{"compound": "Cd2Zn2S3Se(11-20) slab", "space_group": "#160", "system": "10.0 Å film", "method": "mBEEF", "EA [eV]": 4.0}
{"compound": "iridium diboride(001) slab", "space_group": "#59", "system": "8.0 Å film", "method": "HSE12s", "calculated bandgap energy [eV]": 0.0}
{"compound": "La4YCu5", "space_group": "#123", "system": "K at the La position (14-fold site), 12.5% K", "method": "r²SCAN", "N(E) within ~0.4 eV of EF [states/eV per atom]": 0.839}
{"compound": "MnRhP(010) slab", "space_group": "#62", "system": "3.6 Å film", "method": "HSE", "work function Φ [eV]": 4.3}
{"compound": "NbAu4", "space_group": "#139", "method": "GGA-PBEsol", "elastic stiffness c33 [GPa]": 213.0, "elastic stiffness c44 [GPa]": 56.61, "ν_VRH": 0.403, "vL (polycrystal) [km s⁻¹]": 3.664, "polycrystalline transverse sound velocity [km s⁻¹]": 1.479, "Debye temperature ΘD from the average sound velocity [K]": 193.9}
{"compound": "InGa5N5As", "space_group": "Cm", "system": "Sn substituting for Ga (site 2 of 5), 1 in 15", "method": "HSE", "remark": "doubtful: it includes the strain energy of another functional's geometry", "ΔE_sub [eV]": 2.0}
{"compound": "Cr2MoVO6", "space_group": "#146", "system": "neutral vacant Cr site (site 1 of 2), 40-atom cell", "method": "GGA-PBEsol", "N(E) within ~0.4 eV of EF [states/eV per atom]": 0.343, "spin polarization around the Fermi energy [%]": -66.97, "total spin magnetic moment of the cell [μ_B]": 4.001, "maximum site-projected spin moment [μ_B]": 2.171}
{"compound": "Pt2AgCu4(11-20) slab", "space_group": "#160", "system": "6.7 Å film", "method": "GGA-PBEsol", "surface energy γ [J m⁻²]": 1.9}
{"compound": "Mg3PtAu2(110) slab", "space_group": "#123", "system": "11.2 Å film", "method": "GGA-PBEsol", "work function Φ [eV]": 4.1}
{"compound": "Cd3ZnSe2Te2", "space_group": "#160", "system": "neutral vacant Cd site (next to 3 Se and 1 Te), 32-atom cell, from the pure elements", "method": "HSE", "remark": "doubtful: it includes the strain energy of another functional's geometry", "E_f [eV]": 4.0}
{"compound": "RuCoCu", "system": "(10-10) film, about 9 Å thick, with Pd for the outermost Cu", "method": "HISS", "calculated bandgap energy [eV]": 0.0}
{"compound": "Cs3Bi3S3Te2Se", "space_group": "#8", "method": "GGA-PBEsol", "atomic volume [Å^3/atom]": 33}
{"compound": "Hf3PtS4Te4", "space_group": "#10", "system": "neutral vacant Te site (site 2 of 2), 24-atom cell", "method": "rVV10", "N(E) within ~0.4 eV of EF [states/eV per atom]": 0.396}
{"compound": "Au2SnBi", "space_group": "#187", "method": "PET-OMAD-S (machine-learned potential)", "heat of formation [eV/atom]": -0.1}
{"compound": "CoPdNi2Si4", "space_group": "Pm", "system": "Pt substituting for Ni (6-fold site), 25% Pt", "method": "DFT-LDA", "N(E) within ~0.4 eV of EF [states/eV per atom]": 0.292}
{"compound": "Mo2SiGe3", "space_group": "#8", "system": "neutral vacant Si site, 36-atom cell", "method": "r²SCAN", "N(E) within ~0.4 eV of EF [states/eV per atom]": 0.362}